Calculated properties

orthorhombic TiWO4 in No. 65
functional: revPBE
DOS within ~0.2 eV of EF: 0.625 states/eV per atom

HfMoRu2N2 in P4mm
functional: r2SCAN
DOS within ~0.2 eV of EF: 0.727 states/eV per atom

rhombohedral ZrHfCN in No. 160
functional: WC
DOS within ~0.2 eV of EF: 0.245 states/eV per atom
Fermi-surface average of vF: 8.324 10⁵ m/s

AuAg3In3Ga in Amm2, -1% biaxial strain in the (010) plane
functional: PBE
DOS within ~0.2 eV of EF: 0.327 states/eV per atom
strain energy: 1.292 meV atom⁻¹
avg. in-plane stress (+ = tension): -0.813 GPa

rhombohedral CuAuZn2Ge2 in No. 160, uniaxial strain ∥ [0001]: -2%
functional: optB88-vdW
DOS within ~0.2 eV of EF: 0.300 states/eV per atom

rhombohedral Hg2AsBr in No. 160
functional: LDA
DOS within ~0.2 eV of EF: 0.150 states/eV per atom

rhombohedral Hf5C2N3 in No. 166, biaxial ε∥ = +2.4%, (0001) plane
functional: PW91
DOS within ~0.2 eV of EF: 0.234 states/eV per atom

orthorhombic CuSbS2 in No. 31
functional: PBE+D3(BJ)
DOS within ~0.2 eV of EF: 0.089 states/eV per atom

AlB4N4P in R3m, -0.75% biaxial strain in the (0001) plane
functional: PBE
DOS within ~0.2 eV of EF: 0.056 states/eV per atom
strain energy: 1.722 meV atom⁻¹
avg. in-plane stress (+ = tension): -4.029 GPa

hexagonal TiReS2Te2 in No. 187, at 1 gigapascals
functional: r2SCAN+rVV10
DOS within ~0.2 eV of EF: 0.733 states/eV per atom

trigonal NiPtTe2 in No. 164, lattice parameters set to PdPtTe2 values
functional: PBE
DOS within ~0.2 eV of EF: 0.681 states/eV per atom
Fermi-surface average of vF: 4.693 10⁵ m/s

trigonal WMo3N4 in No. 164
functional: r2SCAN
DOS within ~0.2 eV of EF: 0.341 states/eV per atom

trigonal Ag3Cu4Al3 in No. 156, biaxial ε∥ = +4.5%, (0001) plane
functional: WC
DOS within ~0.2 eV of EF: 0.277 states/eV per atom

monoclinic SrHfP6 in No. 8
functional: PBE
DOS within ~0.2 eV of EF: 0.284 states/eV per atom

TiCu in P-6m2
functional: LDA
DOS within ~0.2 eV of EF: 0.973 states/eV per atom
Fermi-surface average of vF: 3.137 10⁵ m/s

rhombohedral V3Sb2 in No. 166
functional: PBEsol
DOS within ~0.2 eV of EF: 0.852 states/eV per atom

Hf2NiCu in Amm2, -0.8% biaxial strain in the (010) plane
functional: PBEsol
DOS within ~0.2 eV of EF: 0.973 states/eV per atom
Fermi-surface average of vF: 2.278 10⁵ m/s
strain energy: 1.556 meV atom⁻¹

orthorhombic TaNbS5 in No. 38, at 1.5 gigapascals
functional: r2SCAN
DOS within ~0.2 eV of EF: 0.524 states/eV per atom

orthorhombic Sn3SiGe4 in No. 38
functional: PBE
DOS within ~0.2 eV of EF: 0.093 states/eV per atom

orthorhombic Ta3CN2 in No. 38, (001) biaxial strain, ε∥ = -3.6%, ε⊥ = 0
functional: PBEsol
DOS within ~0.2 eV of EF: 0.205 states/eV per atom
strain energy: 79.51 meV atom⁻¹
avg. in-plane stress (+ = tension): -33.14 GPa

famatinite-type Cu3AsSe4, biaxial ε∥ = +1%, (001) plane
functional: RPBE
DOS within ~0.2 eV of EF: 0.333 states/eV per atom

simple cubic Sn
functional: PBEsol
DOS within ~0.2 eV of EF: 0.555 states/eV per atom
Fermi-surface average of vF: 13.34 10⁵ m/s

BaTiTe3 in P63/mmc, +2% biaxial strain in the (0001) plane
functional: PBE
DOS within ~0.2 eV of EF: 0.460 states/eV per atom
strain energy: 4.954 meV atom⁻¹
avg. in-plane stress (+ = tension): 1.190 GPa

hexagonal CaZn5 in No. 191, lattice parameters set to CaPt5 values
functional: LDA
DOS within ~0.2 eV of EF: 0.381 states/eV per atom